Calculated properties

WSi<sub>2</sub>N<sub>4</sub>(0001) slab in P6<sub>3</sub>/mmc
functional: r2SCAN+rVV10
surface formation energy: 0.19 J/m2

Pb<sub>2</sub>As<sub>2</sub>O<sub>7</sub>(021) slab in C2/m
functional: r²SCAN
surface formation energy: 0.37 J/m2

Ti<sub>3</sub>Mo<sub>2</sub>Tc<sub>2</sub>(151) slab in Cmcm
functional: r²SCAN
surface formation energy: 2.70 J/m2

BiGaTeO<sub>6</sub>(10-12) slab in P-31c
functional: r²SCAN
surface formation energy: 0.85 J/m2

Ca7BeMn8Te8O48 in P1, (011) surface
functional: r2SCAN+U
surface formation energy: 1.03 J/m2

PbGe<sub>51</sub>(10-11) slab in R3
functional: r²SCAN
surface formation energy: 0.88 J/m2

Ta<sub>3</sub>MoNi<sub>2</sub>(001) slab in Fmm2, spin-unpolarized
functional: r²SCAN
surface formation energy: 2.94 J/m2

PtCu(101) slab in P4/mmm
functional: r²SCAN
surface formation energy: 1.64 J/m2

tetragonal CaTiO3 in I4/mcm, (112) surface
functional: r²SCAN
surface formation energy: 1.19 J/m2

K<sub>2</sub>Sr<sub>14</sub>Ge<sub>3</sub>Te<sub>9</sub>(100) slab in P1
functional: r2SCAN+rVV10
surface formation energy: 0.59 J/m2

Mg<sub>3</sub>ZnS<sub>4</sub>(010) slab in Pmn2<sub>1</sub>
functional: r²SCAN
surface formation energy: 0.55 J/m2

SmRh<sub>2</sub>Ge<sub>2</sub>(001) slab in I4/mmm
functional: r²SCAN
surface formation energy: 1.28 J/m2

TiCuAg2 in P4/nmm, (001) surface
functional: r²SCAN
surface formation energy: 1.00 J/m2

MnGaO<sub>3</sub>(012) slab in P-1
functional: r²SCAN
surface formation energy: 0.92 J/m2

K<sub>2</sub>Ca<sub>3</sub>Pt<sub>9</sub>P<sub>7</sub>(20-21) slab in P-6
functional: r2SCAN+rVV10
remark: perhaps lowered by a distortion
surface formation energy: 0.86 J/m2

FeB-type TiSi(211) slab
functional: r²SCAN
surface formation energy: 1.85 J/m2

Mo<sub>3</sub>S<sub>3</sub>Br(10-11) slab in R-3
functional: r²SCAN
surface formation energy: 0.34 J/m2

Ba<sub>4</sub>Pt<sub>2</sub>Bi(100) slab in I-42d
functional: r2SCAN+rVV10
remark: perhaps lowered by a distortion
surface formation energy: 0.57 J/m2

Zr<sub>5</sub>CN<sub>4</sub>(21-30) slab in P6<sub>3</sub>/mmc
functional: r²SCAN
surface formation energy: 2.41 J/m2

LuMo(PO<sub>4</sub>)<sub>3</sub>(0001) slab in R-3
functional: r²SCAN
surface formation energy: 0.60 J/m2

SrCa2N2 in Pbcn, (211) surface
functional: r2SCAN+U
surface formation energy: 0.85 J/m2

BaMgSbF(103) slab in P4/nmm
functional: r²SCAN
surface formation energy: 0.58 J/m2

CsCl-type LaZn(321) slab
functional: r²SCAN
surface formation energy: 0.93 J/m2

(N<sub>2</sub>O)(SO<sub>2</sub>F<sub>2</sub>)<sub>2</sub>(012) slab in P1
functional: r2SCAN+rVV10
surface formation energy: 0.10 J/m2

CdSc<sub>4</sub>Hf(AsO<sub>4</sub>)<sub>6</sub>(100) slab in Imm2
functional: r²SCAN
surface formation energy: 0.66 J/m2

ZrFe<sub>4</sub>Si<sub>2</sub>(010) slab in Pnnm
functional: r²SCAN
surface formation energy: 2.31 J/m2

Cd<sub>15</sub>Zn<sub>16</sub>AlPTe<sub>31</sub>(1-10) slab in P1
functional: r²SCAN
surface formation energy: 0.28 J/m2

CdSb<sub>2</sub>O<sub>4</sub>(210) slab in P4<sub>2</sub>/mbc
functional: r²SCAN
surface formation energy: 0.41 J/m2

NaLi<sub>5</sub>Cu<sub>4</sub>Be<sub>5</sub>Sn<sub>4</sub>SiS<sub>20</sub>(111) slab in I-4
functional: r²SCAN
remark: may be polar
surface formation energy: 0.64 J/m2

L12 YAl3 in Pm-3m, (211) surface
functional: r²SCAN
surface formation energy: 1.11 J/m2

Pb<sub>2</sub>InTe<sub>2</sub>Br(010) slab in Cmcm
functional: r2SCAN+rVV10
surface formation energy: 0.22 J/m2

Na<sub>2</sub>Ta<sub>5</sub>N<sub>8</sub>(32-1) slab in P2/c
functional: r²SCAN
surface formation energy: 1.05 J/m2